{"formula": "V7Se8", "sg": "P-3m1", "xc": "r2SCAN+D4", "shear modulus [GPa]": 56, "E [GPa]": 137}
{"formula": "YNb₃O₆", "sg": "Cm", "xc": "r2SCAN meta-GGA", "shear modulus [GPa]": 67, "E [GPa]": 170}
{"formula": "YFe₃Co₂", "sg": "P6/mmm", "xc": "r2SCAN meta-GGA", "shear modulus [GPa]": 65, "E [GPa]": 168}
{"formula": "Ba₂V₂O₅", "sg": "P4/mmm", "xc": "r2SCAN meta-GGA", "shear modulus [GPa]": 65, "E [GPa]": 167}
{"formula": "NaBaSb", "sg": "P6̄2m", "xc": "r2SCAN+rVV10", "shear modulus [GPa]": 21, "E [GPa]": 50}
{"formula": "MnCu2", "sg": "P-3m1", "xc": "r2SCAN meta-GGA", "shear modulus [GPa]": 56, "E [GPa]": 146}
{"formula": "α-Sr₂VO₄", "xc": "r2SCAN+U", "shear modulus [GPa]": 74, "E [GPa]": 186}
{"formula": "Mo₃B₄O₁₅", "sg": "Pm", "xc": "r2SCAN meta-GGA", "shear modulus [GPa]": 28, "E [GPa]": 63}
{"formula": "KMn₂P₂", "sg": "I4/mmm", "xc": "r2SCAN meta-GGA", "shear modulus [GPa]": 26, "E [GPa]": 60}
{"formula": "LaRhAuZn", "sg": "Pmma", "xc": "r2SCAN+rVV10", "shear modulus [GPa]": 26, "E [GPa]": 71}
{"formula": "Cs₈Cu₆ReF₁₈", "sg": "Fm3̄m", "xc": "r2SCAN+U", "shear modulus [GPa]": 1, "E [GPa]": 3}
{"formula": "WSi", "sg": "P4/nmm", "xc": "r2SCAN meta-GGA", "shear modulus [GPa]": 182, "E [GPa]": 442}